Simulation summary

| Crystal | System | Method | Remark | Defect charge q stable over the whole Si0.75Ge0.25 bandgap [e] |
|---|---|---|---|---|
| O dangling bond (backed by one Si) near the interface of SiO2 on Si0.75Ge0.25(110) strained to Si | z = 5.8 Å into amorphous SiO2, with z = 0 at interface 1 | HISS | one site in one model; shallow levels aren't counted | -1 |
| Si dangling bond (backed by two Ge and one Si) with added CH3 near the interface of HfO2/SiO2 on Si0.75Ge0.25(001) strained to Si | 0.6 Å into the Si0.75Ge0.25 from interface 4, lower (001) face of Si0.75Ge0.25 against SiO2 | r2SCAN | one site in one model; shallow levels aren't counted; a lower structure may be missing | 0.00 |